DFT results

Crystal & Space group & Case & Theory & Typical Co–Co nearest-neighbor distance [angstrom] & Typical nearest-neighbor distance from Co to Si [angstrom] & Typical Si–Si nearest-neighbor distance [angstrom] \\
\hline
cubic CoSi2 & Fm-3m & randomly distributed Co vacancies, 12.1 per 100 lattice sites, or 36% of the Co sites & DFT-PBEsol & 3.64 & 2.26 & 2.45 \\